Computed values

compound  symmetry  system  theory  remark  result
triclinic Br5 Cd1 Cl1 Ir1 Rb1  P1, triclinic  -  PBEsol  -  total (electronic + ionic) dielectric constant 6.4
rhombohedral Cu5 Ge1  R32, rhombohedral  -  PBEsol  -  bulk elastic modulus 156 GPa
trigonal Cu1 F6 Li1 Sr1  P312, trigonal  uniaxial ε_[1-100] = +2.25%, ε⊥ = 0  PBEsol  -  largest local spin magnetic moment μ_spin 1.127 μ_B; energy relative to the unstrained structure 1.823 meV atom⁻¹; σ (uniaxial, tension positive) 1.945 GPa
rhombohedral Ba1 O3 Zr1  R-3, rhombohedral  -  PBEsol  -  highest phonon frequency at q = 0 for the cell used in the calculation 642.3 1/cm
InAl2P3  Imm2  +1.2% biaxial strain in the (001) plane  SevenNet-0 (machine-learned potential)  -  V/N 22.7 Å³ per atom
MgFeO2  P4/mmm  -  MACE-MPA-0 (machine-learned potential)  -  bulk elastic modulus 129 GPa
Sc2GaN3  C2/c  -  PBEsol  -  V/N 10.6 Å³ per atom
YScZnAg  P4mm  -  PBEsol  doubtful  resistivity ρ at 300 K 57.2 μΩ·cm